DFT results

| compound | space group | case | functional | remark | energy relative to the Cmmm order with 50% unlike pairs [meV/atom] |
|---|---|---|---|---|---|
| Co$_2$FeAl | Cmmm | Cmmm ordering, 67% unlike pairs | GGA-PBE | doubtful: it includes the strain energy of another functional's geometry | -16.50 |